- monoclinic sodium bismuth selenide NaBiSe<sub>2</sub> (C2/c): DFT-r2SCAN static relative permittivity 41.8
- tetragonal rubidium iridium silicide RbIr<sub>4</sub>Si<sub>3</sub> (P4/mmm): DFT-r2SCAN electrical resistivity at 300 K 11.9 micro-ohm cm
- phenacite (beryllium orthosilicate), temperature: 300, bands: hse06, carriers: holes, doping: 19: r2SCAN's bands fitted to HSE06's (with spin-orbit coupling) HSE06+SOC band gap of the bands used 7.89 eV
- monoclinic mercury tantalum oxide Hg<sub>2</sub>Ta<sub>2</sub>O<sub>7</sub> (C2/c): DFT-HSE06 computed energy gap 2.74 eV [expt.: Hg2Ta2O7 (Fd-3m): band gap 1.8 eV (n-type electrode)]
- trigonal molybdenum sulfoselenide (P-3m1): HSE06 with spin-orbit coupling where it matters m<sub>e</sub>* 0.72 mₑ
- orthorhombic sodium lithium aluminum fluoride Na<sub>2</sub>LiAlF<sub>6</sub> (Pna2<sub>1</sub>): r2SCAN, of the electrons alone, at long wavelengths linear birefringence 0.004, real part of the refractive index 1.355
- hexagonal Re-Zn compound ReZn (P6<sub>3</sub>/mmc): DFT-r2SCAN mass per unit volume 13.81 g/cm3, atomisation energy per atom 4.41 eV per atom, N(E<sub>F</sub>) 0.35 per eV per atom
- cubic Cs<sub>2</sub>SeF<sub>6</sub> (Fm-3m): r2SCAN+rVV10 formation enthalpy -2.44 eV per atom